Calculated properties

We ran r²SCAN+SOC on Ir3Y in R-3m, No. 166 (r2SCAN structure) and found that its product ρλ of resistivity and mean free path (constant mean free path, along a) is 20.3 ×10⁻¹⁶ Ω m², its product ρλ of resistivity and mean free path (constant mean free path, along c) is 23.5 ×10⁻¹⁶ Ω m² and its product ρλ of resistivity and mean free path (constant mean free path, from the conductivity's mean over directions) is 21.2 ×10⁻¹⁶ Ω m².
We ran r2SCAN on NbReSi in P-62m (r2SCAN structure) and found that its product ρλ of resistivity and mean free path (constant mean free path, along a) is 26.2 ×10⁻¹⁶ Ω m², its product ρλ of resistivity and mean free path (constant mean free path, along c) is 11.3 ×10⁻¹⁶ Ω m² and its product ρλ of resistivity and mean free path (constant mean free path, from the conductivity's mean over directions) is 18.2 ×10⁻¹⁶ Ω m².
We ran HSE06 on In4PdSr in Cmcm, No. 63 (r2SCAN structure, axes a < c < b) and found that its product ρλ of resistivity and mean free path (constant mean free path, along a) is 12.8 ×10⁻¹⁶ Ω m², its product ρλ of resistivity and mean free path (constant mean free path, along b) is 22.3 ×10⁻¹⁶ Ω m², its product ρλ of resistivity and mean free path (constant mean free path, along c) is 18.6 ×10⁻¹⁶ Ω m² and its product ρλ of resistivity and mean free path (constant mean free path, from the conductivity's mean over directions) is 17.0 ×10⁻¹⁶ Ω m².
When hcp Ca in P63/mmc is calculated with LAK (remark: not checked against measurements), the product ρλ of resistivity and mean free path (constant mean free path, along a) is 16.7 ×10⁻¹⁶ Ω m², the product ρλ of resistivity and mean free path (constant mean free path, along c) is 14.1 ×10⁻¹⁶ Ω m² and the product ρλ of resistivity and mean free path (constant mean free path, averaged over directions) is 15.7 ×10⁻¹⁶ Ω m².
We ran r²SCAN+SOC on ReAl6 in Cmcm, No. 63 (remark: not checked against measurements) and found that its product ρλ of resistivity and mean free path (constant mean free path, along a) is 47.9 ×10⁻¹⁶ Ω m², its product ρλ of resistivity and mean free path (constant mean free path, along b) is 27.0 ×10⁻¹⁶ Ω m², its product ρλ of resistivity and mean free path (constant mean free path, along c) is 22.3 ×10⁻¹⁶ Ω m² and its product ρλ of resistivity and mean free path (constant mean free path, averaged over directions) is 29.2 ×10⁻¹⁶ Ω m².
We ran r²SCAN+SOC on GaNiZr in P-62m, No. 189 (remark: not checked against measurements; the phonons aren't converged; the lattice has imaginary phonons at 295 K in one or more functionals) and found that its product ρλ of resistivity and mean free path (constant mean free path, along a) is 224 ×10⁻¹⁶ Ω m², its product ρλ of resistivity and mean free path (constant mean free path, along c) is 9.06 ×10⁻¹⁶ Ω m² and its product ρλ of resistivity and mean free path (constant mean free path, averaged over directions) is 25.1 ×10⁻¹⁶ Ω m².
We ran r2SCAN on CuCo2S4 in Fd-3m (r2SCAN structure) and found that its product ρλ of resistivity and mean free path (constant mean free path) is 20.2 ×10⁻¹⁶ Ω m².
We ran r2SCAN on B2 BePd in Pm-3m, No. 221 (remark: not checked against measurements; the lattice has imaginary phonons at 295 K in one or more functionals) and found that its product ρλ of resistivity and mean free path (constant mean free path) is 7.97 ×10⁻¹⁶ Ω m².